Computed values

compound, space group, system, theory, result, experimental value
monoclinic Sr₂LaHfO₆, "C2/m, no. 12", -, LDA, DOS near EF (about ±0.4 eV) 0.952 states/eV per atom, -
CsHSe, P21/m, -, r2SCAN+D3(BJ)-ATM, lowest q = 0 optical phonon frequency ν_opt (minus sign if imaginary) 19.79 cm-1; mean electronic dielectric constant ε∞ 2.906; polarization-averaged long-wavelength refractive index 1.705, -
tetragonal HfRuTiSi₂, "I4̄m2, no. 119", -, HSE06, atomic volume 15.7 Å^3/atom, -
rhombohedral manganese disulfide (MnS₂), "R3̄m, no. 166", -, rVV10, DOS near EF (about ±0.2 eV) 0.294 states/eV per atom; mean carrier speed at the Fermi energy 1.948 10⁵ m/s; DOS spin polarization near EF -7.42 %; maximum site-projected spin moment 2.832 μB, "MnS2 (pyrite, Pa-3): ordered moment = 5 μB (for Mn)"
orthorhombic TaW₂Mo, "Imm2, no. 44", -, HSE06, atomic volume 16.1 Å^3/atom, -
trigonal CdZn₅S₄Se₂, "P3m1, no. 156", -, PBEsol+D3(BJ), effective mass of electrons 0.14 m_0, -
MgIn2SnS4, I-42m, -, HSE06, ΔHf -0.62 eV atom⁻¹, -
monoclinic LiCuP₂, "C2/m, no. 12", -, sX-LDA, calculated Eg (direct) 1.816 eV, -
tetragonal AuGaSe₂, "P4₂/m, no. 84", -, r2SCAN, lowest q = 0 optical phonon frequency ν_opt (minus sign if imaginary) 43.75 cm-1, -
tetragonal NbMo₅Pt₂, "P4̄m2, no. 115", -, PET-OMat-S (machine-learned potential), lowest q = 0 optical phonon frequency ν_opt (minus sign if imaginary) 77.81 cm-1, -
trigonal TiSnTe₄, "P3m1, no. 156", (0001)-plane biaxial strain: -1.5%, r2SCAN+rVV10, atomic volume 30.2 Å^3/atom, -
orthorhombic Al₂S₂Se, "Imm2, no. 44", -, r2SCAN, atomic volume 22.9 Å^3/atom, -
tetragonal NaCl₂, "I4/mmm, no. 139", -, HLE16, calculated Eg (direct) 2.992 eV, -
tetragonal LaNiAl₃, "I4̄m2, no. 119", -, HSE06, ΔHf -0.49 eV atom⁻¹, -
tetragonal Cs₂CuAuCl₆, "I4/mmm, no. 139", -, r2SCAN, direction-averaged hole mass mh (harmonic mean) 0.336 m_0, -
trigonal Be₆S₅O, "P31m, no. 157", -, PET-MAD-S 1.6 (machine-learned potential), atomic volume 13.0 Å^3/atom, -